With PBEsol ΔSCF on r²SCAN+rVV10 geometries, we obtain for a Pt atom (bonded to 4 C, and to 4 Mo of the surface) of intact adsorbed Pt(MeCp)Me3 on bare Mo(110) surface (coverage = 0.89/nm2) (remark: its lab check passed, but had no case like this; partly dissociated, with a bond stretched by over 18%; its calibration, in a metal, may not carry over; less sure for a transition metal in a compound) a binding energy of the Pt 4f7/2 photoemission line (zero at the Fermi level, calibrated using one measured line) of 72.63 eV.

With ωB97M-V/C-PCM//B3LYP-D4, we obtain for the aqueous oxidation of the Si-H bond of Si(GeH3)3-H (a cluster model of SiGe) by H2O2 with F⁻ (3 further explicit waters, etchant at 1 mol/L, its parts already together, multistep oxidation) (remark: this method missed its lab check) a ΔG of the reactant complex vs. separated reactants (25 °C) of 41.8 kJ mol⁻¹, a G(TS1) − G(separated reactants) for Si–F formation at 25 °C of 54.3 kJ mol⁻¹, a ΔG of the adduct intermediate with respect to the separate reactants at 25 °C of 40.8 kJ mol⁻¹, a free energy of the second transition state (H–O bond forming, Si–H and O–O bonds breaking, hydrogen transfer) with respect to the isolated reactants at 25 °C of 131.2 kJ mol⁻¹ and a ΔG of the product complex vs. separated reactants (25 °C) of -382.6 kJ mol⁻¹.

Calculations on the reaction Ir(MeCp)(cod)* → Ir(cyclo[CCH2CH2CHCHCH2CH2CH])(MeCp)* + H* on Ir(211) precovered with 1.1 (MeCp) per nm² (1.82 nm² cell, cod: 1,5-cyclooctadiene) with harmonic transition-state theory on optB88-vdW//rev-vdW-DF2 (remark: the same calculation in rev-vdW-DF2 missed its lab check on clean surfaces' barriers; may be too fast, as any rise to the separated fragments isn't counted) yield a log10 of the reactive sticking coefficient at 300 °C, neglecting site blocking by the layer of 0.0.

Calculations on the reaction Ge2H6(g) + H* → GeH3* + GeH4(g) (exchange with a surface group; the molecule's Ge atom gives one of its own H atoms to the leaving group, and takes the surface's) at a surface Si atom that is rebonded to a step on H/Si(001)-(2×1) with rebonded SB-type steps (lateral cell area of 4.73 nm²) with transition-state theory on HSE06-D3(BJ)//r²SCAN+rVV10 (remark: not checked against measurements) yield a log10 of the reaction rate per free site in s⁻¹ from the gas at 1 Torr and 400 °C of -4.9, a log10 of the reaction rate per free site in s⁻¹ from the gas at 1 Torr and 600 °C of -3.0, a log10 of the reaction rate per free site in s⁻¹ from the gas at 1 Torr and 800 °C of -1.7, a log10 of the reaction rate per free site in s⁻¹ from the gas at 1 Torr and 1000 °C of -0.7, a lg(k/s⁻¹), adsorbed state → TS, at 400 °C of 1.9 and a lg(k/s⁻¹), adsorbed state → TS, at 600 °C of 4.5.